When the C_O-F_O complex in beta-gallium sesquioxide (space group #12) (charge state +1, at the O site coordinated by 3 Ga at 1.84–1.94 Å) is calculated with r2SCAN, the net atomic charge from Bader analysis for one Ga atom 1.4 Å from the center of the defect is 1.79 e, the net atomic charge from Bader analysis for one Ga atom 2.2 Å from the center of the defect is 1.71 e, the net atomic charge from Bader analysis for one O atom 2.2 Å from the center of the defect is -1.30 e, the net atomic charge from Bader analysis for one O atom 2.5 Å from the center of the defect is -1.30 e, the net atomic charge from Bader analysis for one Ga atom 2.6 Å from the center of the defect is 2.01 e and the net atomic charge from Bader analysis for one O atom 2.7 Å from the center of the defect is -1.29 e.

We ran r2SCAN on r2SCAN+rVV10 geometries on a surface Ga atom (bonded to 4 O, and to O of the adsorbate; 2.4 Å below the adsorbate-free surface's top heavy atom) beside reacted hexafluoroacetylacetone (enol) (split into C5HF6O2 (on Ga) and H (on O)) on amorphous InGaZnO4 surface with OH at an areal density of 6.9 nm⁻² (surface coverage 0.86 nm⁻²) (remark: one small patch, and a learned potential made the glass; the surface is metastable, as it has a lower form; other products may be lower) and found that its ground-state QTAIM charge of Ga is 1.93 e and its atoms-in-molecules (AIM) charge on Ga with the core vacancy present and its charge counted is 2.32 e.

When an As_i center in zincblende gallium monoarsenide (charge -1, atom: Ga with 4 As at 2.34 to 2.49 Å, 2.3 Å from the defect) is calculated with r2SCAN, the Ga Bader charge q (ground state) is 0.62 e and the change in Ga Bader charge relative to the perfect crystal is -0.05 e.

We ran r2SCAN on a Ga_i center in hexagonal gallium mononitride (charge state +1) and found that its net atomic charge from Bader analysis for one Ga atom 2.7 Å from the center of the defect is 1.59 e, its q_Bader(N) averaged over 2 atoms 2.8 Å from the defect center is -1.60 e, its net atomic charge from Bader analysis for one N atom 3.1 Å from the center of the defect is -1.60 e, its net atomic charge from Bader analysis for one Ga atom 3.5 Å from the center of the defect is 1.63 e, its net atomic charge from Bader analysis for one N atom 3.5 Å from the center of the defect is -1.60 e and its net atomic charge from Bader analysis for one N atom 3.6 Å from the center of the defect is -1.60 e.